DFT results

Crystal & Functional & Remark & Result \\
\hline
tetragonal TaO$_{2}$(110) on a hexagonal CdS(11$\bar{2}$0) substrate, lattice match 2 & r2SCAN+rVV10 & this method failed a lab check: work of separation & work of separation 0.731 J/m^2 \\
hexagonal NbAu$_{2}$(10$\bar{1}$0) on a cubic ZnS(110) substrate & r2SCAN+rVV10 & this method failed a lab check: work of separation & work of separation 1.98 J/m^2 \\
B2 YbIn(100) on a bct In(110) substrate & r2SCAN+rVV10 & - & work of separation 1.82 J/m^2; closest atomic contact across the interface 3.12 Å; Φ(YbIn) − Φ(In) -1.08 eV \\
cubic CaO(100) on a cubic BaZrO$_{3}$(100) substrate & r2SCAN+rVV10 & - & work of separation 0.951 J/m^2; closest atomic contact across the interface 2.24 Å; interface dipole potential -1.05 eV \\